Simulation summary

SrRuO3 (space group P21/m)
functional: DFT (r2SCAN)
electron mass (along b): 3.0 m_e

K3Na2InO4 (space group P21/c, no. 14)
functional: DFT (r2SCAN)
shear modulus: 19.7 GPa
Young's modulus: 51.5 GPa
Poisson ratio: 0.31
density: 3.22 g/cm³
hydrostatic bulk modulus: 44.4 GPa
universal anisotropy index: 0.43

Ti4Ge(PO4)6 (space group R3, no. 146)
functional: r2SCAN+U shifted to the HSE06 gap
refractive index at 589 nm (across c): 1.89
refractive index at 589 nm (along c): 1.90

Tl3OI (space group P63/mmc, no. 194)
functional: r2SCAN+rVV10
electrons per atom (filled shells, Tl 6s): 1.7
band centre from the valence band top (filled shells, Tl 6s): -4.24 eV
electrons per atom (filled shells, Tl 6p): 0.9
band centre from the valence band top (filled shells, Tl 6p): -3.09 eV
electrons per atom (filled shells, O 2p): 4.9
band centre from the valence band top (filled shells, O 2p): -2.13 eV